First-principles data

compound  symmetry  method  remark  Co3PtSi4–Co3PdSi4 mixing energy (R3 endmembers as reference) [meV atom⁻¹]
Co6PdPtSi8  R3  r²SCAN+rVV10  doubtful: it includes the strain energy of another functional's geometry  -0.331